First-principles data

Crystal  Space group  Theory  Remark  Energy of mixing ΔE_mix (reference states: HfZr3O8 and HfTi3O8, both in space group I-42m) [meV per atom]
HfZr2TiO8  I-42m, #121  rev-vdW-DF2  doubtful: it includes the strain energy of another functional's geometry  -20.96
HfZrTi2O8  I-4, #82  MACE-MPA-0 (machine-learned potential)  doubtful: the cell and its end members may not have kept one structure  -60.37